DFT results

Within DFT (LDA), cubic LaAlO3 (space group Pm-3m) is found to have a mean electron effective mass of 0.54 m_e.

LaLu2AlO6 (space group R3) was studied in DFT-r2SCAN, where its mean electron effective mass equals 0.57 m_e.